Computed values

Pb₃ZrNb₂O₉ (lead zirconium niobium oxide) [#123], +1% (001) biaxial strain; GGA-PBEsol; volume 13.7 Å³/atom
hexagonal close-packed metallic rhodium, pressure: 6 GPa; r²SCAN; change in volume -2.011 %
Ta₄Nb₃C₇ (tantalum niobium carbide) [#166], -2% (0001) biaxial strain; GGA-PBE; strain normal to the (0001) plane 1.421 %
RbP₂BiSe₆ [#4]; PBE+D4 (remark: doubtful); mean electron mass 1.00 m_e
GaAl₂PAs₂ [#119], +1% (001) biaxial strain; GGA-PBE (remark: doubtful); mean electronic relative permittivity 10.40; long-wavelength refractive index (mean over directions) 3.226
Ba₂SrTi₃O₉ (barium strontium titanium oxide) [#99], -2.4% (001) biaxial strain; revPBE; calculated smallest direct gap 2.577 eV
TiNbO₄ (titanium niobium oxide) [#166]; GGA-PBE; density 5.678 g/cm³; mean distance to the nearest neighbour 2.118 Å; lattice constant a 3.504 Å; lattice constant c 16.90 Å; mean distance from the Ti site to its 8 nearest neighbours 2.145 Å
GePb₃ [#115], pressure: 1 GPa; GGA-PBE; volume 37.4 Å³/atom
CsCl-type PdLi [#221], +1% (001) biaxial strain; GGA-PBEsol; lowest optical phonon at the zone centre (negative if imaginary) 387.3 cm⁻¹
B₁₂GeC₂ [#8], under uniaxial strain of +2.4% in the [001] direction; GLLB-SC (remark: doubtful); hole mass (harmonic mean over directions) 0.793 m_e
ordered Ta₀.₇₅Nb₀.₂₅C [#12], under uniaxial strain of +1.6% in the [010] direction; DFT-LDA; density of states within about 0.2 eV of the Fermi level 0.345 states/eV per atom
T-phase BFO, +1.6% (001) biaxial strain; mBJ; mean electron mass 0.44 m_e